Computed values

With r2SCAN+rVV10, we obtain for a Li2HgBi(331) slab (space group No. 216) (remark: perhaps lowered by a distortion) a specific surface energy of 0.0 J/m^2.

Calculations on Cu2WTe4 (space group I-42m) with an optimally tuned hybrid (PBE-based) yield a tuned SR EXX fraction of 20.7 % and a Wannier spread Ω of the orbital used for tuning of 3.81 Å².

With r2SCAN+rVV10, we obtain for chalcopyrite AgAlS2 a lattice contribution to the thermal conductivity along a at room temperature (Boltzmann transport, r2SCAN functional) of 1.13 W/m-K, a BTE-calculated b-direction phonon thermal conductivity κph at room temperature in r2SCAN of 1.13 W/m-K, a κph ∥ c (300 K, BTE, r2SCAN) of 1.00 W/m-K, a thermal-conductivity-weighted median phonon mean free path at room temperature from r2SCAN BTE calculations of 4.8 nm, an isotopically pure average lattice thermal conductivity at room temperature (r2SCAN, BTE) of 1.09 W/m-K and a four-phonon scattering rate of heat-carrying phonons normalized to their total rate at room temperature (Boltzmann equation, r2SCAN functional) of 33.1 %.

Calculations on Sr4CdO5 (space group No. 87) with r2SCAN meta-GGA yield a volume per atom of 16 Å³/atom.

Calculations on CaPd3Si2 (space group C2/m) with r2SCAN meta-GGA yield a formation energy from the elements of -0.8 eV atom⁻¹.

Calculations on a V3TcB4(110) slab (space group No. 25) with r2SCAN meta-GGA yield a specific surface energy of 3.0 J/m^2.

With r2SCAN meta-GGA, we obtain for an ordered RaHf0.75Ti0.25O3(100) slab (space group No. 123) a specific surface energy of 1.1 J/m^2.

With HSE06 hybrid DFT, we obtain for MgHgSi2P4 (space group I-4) (temperature: 300) a c-axis κl at room temperature obtained by solving the BTE at the HSE06 level of 7.35 W/m-K.

With r2SCAN meta-GGA, we obtain for the (103) surface of Ta2Ru (space group I4/mmm) a vacuum work function of 4.6 eV.

Calculations on beta-Li3TaO4 with r2SCAN meta-GGA yield a formation energy from the elements of -2.7 eV atom⁻¹.

Calculations on Hg2Cd2ZnTe5 (space group I-4m2) with HSE06 hybrid DFT yield a theoretical direct band gap of 0.87 eV.

With r2SCAN meta-GGA, we obtain for CaIr2Al10 (space group No. 63) a shear modulus of 83 GPa and an E-modulus of 203 GPa.